First-principles data

Compound  Space group  Theory  Bulk modulus K [GPa]
BiNbOs  F-43m  PET-OMat-S (machine-learned potential)  158